Computed values

Q: What does r2SCAN meta-GGA give for CaPt2AlSn (space group P4/nmm, no. 129) (uniaxial strain ∥ [110]: -2%)?
A: The theoretical electronic band gap is 0.00 eV.

Task: estimate the HSE06 hybrid DFT result for LaFeSi3 (space group I4mm, no. 107) (uniaxial strain ∥ [110]: -1.5%).
Answer: theoretical electronic band gap 0.00 eV